Simulation summary

| Formula | System | Theory | Remark | Result |
|---|---|---|---|---|
| In-Zn-O in the amorphous phase (In:Zn at. ratio 1:2) | Zn atom (bonded to 4 O and 1 H; to 4 O without the defect; 1.72 Å from the defect) at an O vacancy holding two H (charge 0; as two H on metals; the missing O was bonded to 2 In and 2 Zn; nearest metals Zn at 1.9 Å, In at 2.1 Å, In at 2.2 Å, Zn at 3.0 Å and Zn at 3.3 Å) | DFT (r2SCAN) | such values missed their lab check; a learned potential made the glass | ⁶⁷Zn quadrupole coupling constant (C_Q) -16.1 MHz; η (EFG) 0.85 |
| a-InGaZnO4 at a low density of 4.75 g/cm³ | Zn atom (bonded to 3 O; to 4 O without the defect; 2.41 Å from the defect) at an O vacancy (charge 0; the missing O was bonded to 1 In, 1 Ga and 1 Zn; nearest metals In at 1.7 Å, Ga at 1.7 Å, Zn at 2.4 Å, Ga at 3.0 Å and Zn at 3.7 Å) | LAK on r²SCAN geometries | such values missed their lab check; a learned potential made the glass | ⁶⁷Zn quadrupole coupling constant (C_Q) 49.1 MHz |
| amorphous mixed oxide of indium, gallium and zinc in the atomic proportions 4:2:3 | Zn atom (bonded to 4 O; 3.86 Å from the defect) at an O vacancy (charge +2; the missing O was bonded to 2 In and 2 Zn; nearest metals In at 2.2 Å, Zn at 2.3 Å, Zn at 2.4 Å, In at 2.5 Å and In at 3.4 Å) | DFT (r2SCAN) | such values missed their lab check; a learned potential made the glass | ⁶⁷Zn quadrupole coupling constant (C_Q) -19.5 MHz; η (EFG) 0.17 |
| amorphous mixed oxide of indium, gallium and zinc in the atomic proportions 1:1:4 | Zn atom (bonded to 3 O and 1 H; to 4 O without the defect; 1.75 Å from the defect) at an O vacancy holding one H (charge +1; as H on metal; the missing O was bonded to 1 Ga and 3 Zn; nearest metals Ga at 1.7 Å, Zn at 1.9 Å, Zn at 2.5 Å, Zn at 2.6 Å and Zn at 3.2 Å) | LAK on r²SCAN geometries | such values missed their lab check; a learned potential made the glass; includes a lasting rearrangement of the glass | ⁶⁷Zn quadrupole coupling constant (C_Q) -30.8 MHz |
| amorphous mixed oxide of indium, gallium and zinc in the atomic proportions 1:3:2 | Zn atom (bonded to 5 O; 3.43 Å from the defect) at interstitial H (charge -1; as H on metal; nearest metals Ga at 1.6 Å, Zn at 1.8 Å, Ga at 3.0 Å, Ga at 3.3 Å and Zn at 3.4 Å) | DFT (r2SCAN) | such values missed their lab check; a learned potential made the glass; usually not the lowest form at this charge | ⁶⁷Zn quadrupole coupling constant (C_Q) -13.7 MHz; η (EFG) 0.27 |
| amorphous mixed oxide of indium, gallium and zinc in the atomic proportions 2:1:2 | Zn atom (bonded to 4 O; 4.00 Å from the defect) at an O vacancy (charge +2; the missing O was bonded to 2 In and 1 Zn; nearest metals In at 2.1 Å, In at 2.4 Å, Zn at 2.7 Å, Ga at 3.1 Å and Zn at 3.4 Å) | LAK on r²SCAN geometries | such values missed their lab check; a learned potential made the glass | ⁶⁷Zn quadrupole coupling constant (C_Q) 27.6 MHz |
| In-Zn-O in the amorphous phase (In:Zn at. ratio 1:3) | Zn atom (bonded to 5 O; 2.70 Å from the defect) at interstitial H (charge +1; as a hydroxyl; nearest metals Zn at 2.5 Å, Zn at 2.5 Å, Zn at 2.6 Å, Zn at 2.6 Å and Zn at 2.6 Å) | HSE06 on r²SCAN geometries | such values missed their lab check; a learned potential made the glass; includes a lasting rearrangement of the glass | ⁶⁷Zn quadrupole coupling constant (C_Q) -16.9 MHz |
| In-Zn-O in the amorphous phase (In:Zn at. ratio 1:1) | Zn atom (bonded to 4 O; 3.84 Å from the defect) at interstitial H (charge -1; as H on metal; nearest metals Zn at 1.7 Å, In at 1.8 Å, In at 3.1 Å, Zn at 3.1 Å and In at 3.3 Å) | DFT (r2SCAN) | such values missed their lab check; a learned potential made the glass; usually not the lowest form at this charge; includes a lasting rearrangement of the glass | ⁶⁷Zn quadrupole coupling constant (C_Q) 25.1 MHz; η (EFG) 0.77 |